{"formula": "the gas-phase dissociative electron attachment e⁻ + AcOMe → OAc + CH3⁻", "case": "parent molecule: methyl acetate", "xc": "PBE0-D3(BJ)//ωB97X-D3(BJ)", "remark": "not checked against measurements", "thermochemical threshold energy at 0 K [eV]": 3.61}
{"formula": "Os2Al3-type Os2Al3(110) with a flat, clean surface", "case": "primitive surface cell", "xc": "LAK + Boltzmann transport", "remark": "the same calculation in r2SCAN missed its lab check on pure metals", "diffuseness 1 - p of electron scattering (share of drift momentum lost, 0 if specular)": 0.299, "added resistivity times thickness per surface of a thick film (averaged over current directions) [μΩ cm nm]": 17.23, "added resistivity times thickness per surface of a thick film (current along [1-10]) [μΩ cm nm]": 10.58, "added resistivity times thickness per surface of a thick film (current along [001]) [μΩ cm nm]": 23.88, "diffuseness 1 - p of electron scattering (share of drift momentum lost, 0 if specular) (before relaxation)": 0.253, "added resistivity times thickness per surface of a thick film (if it were fully diffuse) [μΩ cm nm]": 57.73}
{"formula": "a free-standing (-111) film of 3 cation layers cut from monoclinic (P21/c) Hf0.5Zr0.5O2", "case": "Hf and Zr in alternate planes, in-plane lattice relaxed, with areas as cut, bare", "xc": "r2SCAN+rVV10", "remark": "not checked against measurements", "mean bond length of O bound to 2 cations (at the surface) [Å]": 1.97, "mean Bader charge of O bound to 2 cations (at the surface) [e]": -1.20, "mean bond length of O bound to 3 cations (at the surface) [Å]": 2.12, "mean Bader charge of O bound to 3 cations (at the surface) [e]": -1.33, "mean bond length of O bound to 4 cations (at the surface) [Å]": 2.18, "mean Bader charge of O bound to 4 cations (at the surface) [e]": -1.36}
{"formula": "amorphous In-Ga-Zn oxide (In:Ga:Zn = 1:1:4)", "case": "O atom (bonded to 2 In and 1 Zn; 3.04 Å from the defect) at an O vacancy holding one H (charge -1; as H on metal; the missing O was bonded to 1 In and 2 Zn; nearest metals Zn at 1.9 Å, Zn at 1.9 Å, In at 2.5 Å, Zn at 3.0 Å and Ga at 3.1 Å)", "xc": "r2SCAN meta-GGA", "remark": "such values missed their lab check; a learned potential made the glass; metals trap two of the electrons, and in HSE06 such forms are almost never as stable as charge +1; includes a lasting rearrangement of the glass", "quadrupole coupling C_Q of ¹⁷O [MHz]": 5.84, "field-gradient asymmetry η": 0.73}
{"formula": "amorphous HfO2 with 6.7 OH per nm²", "case": "reaction O-H* + Hf(MeCp)2Me(OMe) → O-Hf(MeCp)2Me* + MeOH (Hf(MeCp)2Me(OMe) = methoxo(methyl)bis(methylcyclopentadienyl)hafnium) at a full inhibitor layer of bis(dimethylamino)dimethylsilane (bound by SiMe2(NMe2)2 + H* → SiC4H12N* + C2H7N; 1.7 per nm²), 1.19 nm² cell", "xc": "ωB97M-V//r2SCAN+rVV10", "remark": "not checked against measurements; a product has no bond to the surface, and might desorb; a surface atom is drawn up, over an unknown barrier; one patch of a glass that a learned potential made", "reaction energy (from the separated reactants to the adsorbed products) [eV]": 0.59, "reaction energy (from the separated reactants to the separated products) [eV]": 1.70}
{"formula": "amorphous Al2O3 with 7.2 OH per nm²", "case": "reaction MoCl5 → MoCl4* + Cl* at a full inhibitor layer of hexafluoroacetylacetone (enol) (bound by Hhfac + OH* → C5HO2F6* + H2O; 2.7 per nm²), 1.11 nm² cell", "xc": "r2SCAN+rVV10", "remark": "not checked against measurements; an unconfirmed saddle; one patch of a glass that a learned potential made; the slab has a lower form", "transition-state energy (relative to the separated reactants) [eV]": 1.30, "activation barrier (from the adsorbed state) [eV]": 1.80, "shift of the transition-state energy by the inhibitor (inhibited less uninhibited surface, each at its best site) [eV]": 3.06}
{"formula": "rupture of the silicon–carbon bond of the low-k organosilicate model compound Si(OSiH3)(OH)2-CH3 by HF in an aqueous medium", "case": "3 further explicit waters, etchant at 1 mol/L, associative path", "xc": "r2SCAN-D4/SMD//B3LYP-D4", "remark": "this method missed its lab check; the change with temperature is unreliable", "log10 of the Eyring rate per bond in s⁻¹ (80 °C, 1 mol/L of etchant)": -10.3}
{"formula": "interstitial H near the interface of Al2O3 on As-terminated In0.5Ga0.5As(001)", "case": "1.2 Å into the In0.5Ga0.5As from interface 2, the lower As-terminated (001) face of In0.5Ga0.5As against Al2O3, bonded to 1 As at charge +1, bonded to 1 As at charge -1", "xc": "HISS", "remark": "one site in one model; a metastable level in HSE06; includes a wider rearrangement of the stack; the same calculation in HSE06 missed its lab check", "transition level above valence band of In0.5Ga0.5As (0/-1) [eV]": 0.46}